DFT results

With VASP (PBE) and PyCCE, we obtain for the ClV⁺ center in 3C-SiC with 0.8% ¹³C and 3.2% ²⁹Si under (0, 0, +1)% strain a Fermi contact hyperfine coupling a of ¹³C at C1 of 36.1 MHz, a number of nuclear quantum memories per colour centre of 0.381 and a spin dephasing time T2* of 2.71 µs.

Calculations on a (101)-oriented surface of tetragonal In₂ZrBr₆ [I4/m] with the study of adsorption in HSE06+D4 (starting from r2SCAN+rVV10's structures) yield an E_ads(H) from HSE06+D4 of 1.65 eV.

Calculations on a (001)-oriented surface of orthorhombic Zr₂GaAl₂Sn [Pmma] with DFT (r2SCAN) yield a specific surface energy of 0.9 J/m^2.

With our DFT code (r2SCAN), we obtain for MgTe with 10% CdTe, doped with 10^20 cm⁻³ P, grown at 1000 °C with anion share 0.5 and 10^0 bar of hydrogen, annealed at 400 °C a log10 of the hole concentration in cm⁻³ of 19.02, an acceptor ionization energy of 0.217 eV, a log₁₀ of the charge carried by compensating defects in e per cm³ of 18.72 and a supersaturation expressed as a chemical potential difference of 0.569 eV.